When HfZrTi2S8 (space group P3m1) is calculated with r2SCAN+rVV10, the computed E_gap is 0.50 eV.
We ran PBEsol on KNa7Se4 (space group P-43m) and found that its computed E_gap is 1.99 eV.
When Tl2SCl6 (space group Fm-3m) is calculated with LC-ωPBE, the computed E_gap is 7.46 eV.
We ran HISS+SOC on Ag2InGaSeTe3 (space group P1) and found that its computed E_gap is 1.31 eV.